{"compound": "PbCl2-type ytterbium(II) hydride", "system": "(100) surface plane, film thickness 11.3 Å", "method": "HSE06", "remark": "4f levels left out", "conduction band minimum below the vacuum level [eV]": 1.96}
{"compound": "YSc4N5", "space_group": "R-3m", "system": "C substituting for N (site 3 of 3), 20% C", "method": "PBEsol", "unit-cell parameter a [Å]": 3.228, "lattice parameter c [Å]": 40.07, "avg. dopant–NN distance (6 neighbors) [Å]": 2.331, "relative variation of the volume per atom [%]": 2.240}
{"compound": "ZrGeSi4N8", "space_group": "C2/m", "method": "GFN1-xTB (tight binding)", "computed largest eigenvalue gap in the neighborhood of the Fermi level [eV]": 0.875, "computed ε(lowest unoccupied) − ε(highest occupied) [eV]": 0.875}
{"compound": "ordered Sn0.25Si0.25Ge0.5", "space_group": "I212121", "method": "PBEsol", "mixing energy relative to SiGe3 and Sn3Si in the P-4m2 structure [meV atom⁻¹]": 19.89}
{"compound": "Cd3Se2Te", "space_group": "P3m1", "method": "r2SCAN+D4", "computed largest eigenvalue gap in the neighborhood of the Fermi level [eV]": 0.561, "computed ε(lowest unoccupied) − ε(highest occupied) [eV]": 0.561}
{"compound": "Hf3Zr4N7", "space_group": "P-1", "system": "C_N (next to 6 Zr), 1 out of 14", "method": "r²SCAN", "DOS within ~0.4 eV of EF [states/eV per atom]": 0.298}
{"compound": "GeSiN2O", "space_group": "Cm", "system": "(010) surface, 6.0 Å film", "method": "PBE", "average distance from each atom to its closest neighbor [Å]": 1.691, "distance between the top and bottom atomic planes of the slab [Å]": 5.609, "shortest interatomic distance d_min [Å]": 1.633}
{"compound": "Ba2CaPbGe4O12", "space_group": "I4/mmm", "method": "PBEsol", "mass per unit volume [g/cm3]": 7.257, "average distance from each atom to its closest neighbor [Å]": 2.073, "unit-cell parameter a [Å]": 5.466, "lattice parameter c [Å]": 15.38, "average bond length from Ca to its 12 closest atoms [Å]": 2.671, "average bond length from Pb to its 12 closest atoms [Å]": 2.708}
{"compound": "ordered Sn0.125Si0.375Ge0.5", "space_group": "R3m", "system": "neutral V_Ge (site 1 of 4), 32-atom cell, chemical potentials of the pure elements", "method": "PBE", "remark": "doubtful: it includes the strain energy of another functional's geometry", "formation energy [eV]": 2.10}
{"compound": "tetragonal zirconium oxide sulfide", "system": "(100) surface plane, film thickness 3.6 Å", "method": "rSCAN", "E_vac − E_VBM [eV]": 6.75}
{"compound": "ordered Na3OBr0.5Cl0.5", "space_group": "Fm-3m", "system": "S_Cl, 1 out of 4", "method": "PBE", "net spin magnetic moment per cell [μB]": 1, "maximum local spin moment [μB]": 0.181}
{"compound": "ZrO2 (zirconium(IV) oxide)", "space_group": "Ccce", "system": "neutral Kr_i, biaxially strained by +2% in the (110) plane, cell of 24 atoms", "method": "HSE06@PBE", "computed largest eigenvalue gap in the neighborhood of the Fermi level [eV]": 5.257, "computed ε(lowest unoccupied) − ε(highest occupied) [eV]": 5.257, "experiment": "undoped ZrO2 (phase not stated): band gap = 5.8 eV (indirect)"}